First-principles data

hexagonal GaN [P6_3mc], wurtzite structure, in uniaxial strain normal to (0001), lateral lattice held / DFT-r2SCAN / σ_true at 15% tensile strain 32.2 GPa
regular Zn-O bond near the a-Al2O3/a-InGa3Zn2O8 interface, 0.5 Å into the amorphous InGa3Zn2O8 from interface 2, total charge 0, reaction: among the atoms of Zn-O + H2O, a step that breaks O-Al, Al-O and O-H and forms In-O, O-Al and O-H / DFT-HSE06 (remark: one path at one site in one model; a more direct path may be much lower; not checked against measurements) / activation barrier in the forward direction 0.53 eV / energy of the transition state relative to the final state 0.28 eV